Formula & Case & Theory & Remark & Result \\
\hline
a-InGaZnO4 (low density, 5.24 g/cc) & Ga atom (bonded to 4 O at 1.81 to 1.91 Å), defect-free, melt-quenched sample 5 & r2SCAN with semicore states & such values missed their lab check; a learned potential made the glass & ⁷¹Ga QCC (C_Q) 19.8 MHz \\
amorphous In-Ga-O with In:Ga = 1:1 & Ga atom (bonded to 5 O; to 4 O without the defect; 3.61 Å from the defect) at interstitial H (charge -1; as H on metal; nearest metals In at 1.9 Å, In at 2.3 Å, In at 2.7 Å, In at 3.2 Å and Ga at 3.4 Å) & DFT (r2SCAN) & such values missed their lab check; a learned potential made the glass; usually not the lowest form at this charge & ⁷¹Ga QCC (C_Q) 22.9 MHz; quadrupole asymmetry parameter η 0.72 \\
amorphous Ga2O3 & Ga atom (bonded to 4 O; 3.99 Å from the defect) at interstitial H (charge +1; as a hydroxyl; nearest metals Ga at 2.3 Å, Ga at 2.3 Å, Ga at 2.8 Å, Ga at 2.8 Å and Ga at 3.2 Å) & DFT (r2SCAN) & such values missed their lab check; a learned potential made the glass & ⁷¹Ga QCC (C_Q) 15.5 MHz; quadrupole asymmetry parameter η 0.31 \\
amorphous In-Ga-Zn oxide (In:Ga:Zn = 1:3:2) & Ga atom (neighbours O at 1.83, 1.86, 1.87 and 1.89 Å; nearest metal Ga at 3.09 Å; 2.32 Å from the defect) at interstitial H (charge +1; as a hydroxyl; nearest metals Ga at 2.3 Å, Zn at 2.4 Å, Ga at 3.3 Å, Zn at 3.3 Å and Zn at 3.4 Å) & DFT (r2SCAN) & such values missed their lab check; a learned potential made the glass; the sign means little, as η is near 1 & ⁷¹Ga QCC (C_Q) -14.1 MHz; quadrupole asymmetry parameter η 0.95 \\
amorphous In-Ga-Zn oxide (In:Ga:Zn = 2:1:1) & Ga atom (bonded to 4 O; 2.59 Å from the defect) at interstitial H (charge -1; as a hydroxyl; nearest metals Ga at 2.4 Å, Zn at 2.6 Å, Ga at 2.6 Å, Ga at 2.6 Å and In at 2.9 Å) & HSE06 on r2SCAN geometries & such values missed their lab check; a learned potential made the glass; the structure isn't a minimum in HSE06; metals trap two of the electrons, and in HSE06 such forms are almost never as stable as charge +1; includes a lasting rearrangement of the glass & ⁷¹Ga QCC (C_Q) -7.9 MHz \\
amorphous In-Ga-Zn oxide (In:Ga:Zn = 2:3:1) & Ga atom (with a share of the trapped electrons; neighbours O at 1.86, 1.91 and 1.92 Å; nearest metal Ga at 2.40 Å; 3.16 Å from the defect) at interstitial H (charge -1; as a hydroxyl; nearest metals Zn at 2.5 Å, Ga at 2.5 Å, Ga at 2.6 Å, Ga at 2.8 Å and Ga at 3.2 Å) & DFT (r2SCAN) & such values missed their lab check; a learned potential made the glass; metals trap two of the electrons, and in HSE06 such forms are almost never as stable as charge +1 & ⁷¹Ga QCC (C_Q) -26.0 MHz; quadrupole asymmetry parameter η 0.18 \\
amorphous In-Ga-Zn oxide (In:Ga:Zn = 1:4:1) & Ga atom (bonded to 5 O; 2.85 Å from the defect) at interstitial H (charge -1; as H on metal; nearest metals Ga at 1.6 Å, Ga at 1.7 Å, Ga at 2.9 Å, Ga at 3.1 Å and Ga at 3.2 Å) & LAK on r2SCAN geometries & such values missed their lab check; a learned potential made the glass; usually not the lowest form at this charge & ⁷¹Ga QCC (C_Q) 9.2 MHz \\
amorphous In-Ga-Zn oxide (In:Ga:Zn = 3:1:2) & Ga atom (bonded to 4 O; 2.97 Å from the defect) at interstitial H (charge +1; as a hydroxyl; nearest metals Zn at 2.5 Å, In at 2.7 Å, Ga at 2.8 Å, Ga at 3.0 Å and In at 3.1 Å) & DFT (r2SCAN) & such values missed their lab check; a learned potential made the glass; the structure isn't a minimum in HSE06 & ⁷¹Ga QCC (C_Q) 13.5 MHz; quadrupole asymmetry parameter η 0.32 \\
a-InGaZnO (In:Ga:Zn = 1:2:1) & Ga atom (bonded to 5 O; 3.51 Å from the defect) at an O vacancy holding one H (charge +1; as H on metal; the missing O was bonded to 1 In and 2 Ga; nearest metals Ga at 1.8 Å, In at 1.9 Å, Ga at 2.2 Å, Ga at 3.6 Å and Ga at 3.7 Å) & HSE06 on r2SCAN geometries & such values missed their lab check; a learned potential made the glass; includes a lasting rearrangement of the glass & ⁷¹Ga QCC (C_Q) -30.4 MHz \\
amorphous In-Ga-Zn oxide (In:Ga:Zn = 3:1:1) & Ga atom (bonded to 5 O; to 4 O without the defect; 2.75 Å from the defect) at interstitial H (charge -1; as H on metal; nearest metals In at 1.8 Å, Zn at 1.9 Å, Ga at 2.7 Å, In at 2.9 Å and In at 3.3 Å) & DFT (r2SCAN) & such values missed their lab check; a learned potential made the glass; usually not the lowest form at this charge & ⁷¹Ga QCC (C_Q) 24.1 MHz; quadrupole asymmetry parameter η 0.33 \\
amorphous In-Ga-Zn oxide (In:Ga:Zn = 2:2:1) & Ga atom (bonded to 5 O; to 4 O without the defect; 2.31 Å from the defect) at interstitial H (charge +1; as a hydroxyl; nearest metals Ga at 2.3 Å, Zn at 2.5 Å, Zn at 2.9 Å, In at 3.0 Å and In at 3.1 Å) & LAK on r2SCAN geometries & such values missed their lab check; a learned potential made the glass & ⁷¹Ga QCC (C_Q) -7.6 MHz \\
amorphous In-Ga-Zn oxide (In:Ga:Zn = 10:1:1) & Ga atom (bonded to 4 O at 1.82 to 1.86 Å), defect-free, quenched sample 2 & DFT (r2SCAN) & such values missed their lab check; a learned potential made the glass & ⁷¹Ga QCC (C_Q) 11.0 MHz; quadrupole asymmetry parameter η 0.13 \\
a-InGaZnO (In:Ga:Zn = 4:1:1) & Ga atom (bonded to 4 O; to 5 O without the defect; 2.85 Å from the defect) at an O vacancy (charge 0; the missing O was bonded to 2 In and 1 Ga; nearest metals In at 1.6 Å, In at 1.8 Å, Ga at 2.8 Å, In at 3.2 Å and In at 3.9 Å) & DFT (r2SCAN) & such values missed their lab check; a learned potential made the glass; includes a lasting rearrangement of the glass & ⁷¹Ga QCC (C_Q) 26.0 MHz; quadrupole asymmetry parameter η 0.86 \\
amorphous Ga-Zn oxide (Ga:Zn = 1:2) & Ga atom (bonded to 4 O; 2.37 Å from the defect) at interstitial H (charge -1; as a hydroxyl; nearest metals Zn at 2.4 Å, Ga at 2.4 Å, Zn at 2.4 Å, Zn at 2.7 Å and Zn at 2.7 Å) & DFT (r2SCAN) & such values missed their lab check; a learned potential made the glass; metals trap two of the electrons, and in HSE06 such forms are almost never as stable as charge +1 & ⁷¹Ga QCC (C_Q) 10.3 MHz; quadrupole asymmetry parameter η 0.61 \\
amorphous Ga-Zn-O with Ga:Zn = 5:1 & Ga atom (bonded to 4 O at 1.84 to 1.87 Å) (the lower in coupling of 2 such), defect-free, melt-quenched sample 2 & r2SCAN with semicore states & such values missed their lab check; a learned potential made the glass; the sign means little, as η is near 1 & ⁷¹Ga QCC (C_Q) -12.5 MHz \\